{"formula": "β-strontium bromide", "sg": "Fm3̄m", "xc": "DFT (LDA)", "remark": "without LO-TO splitting", "ω_max(Γ) [cm⁻¹]": 120}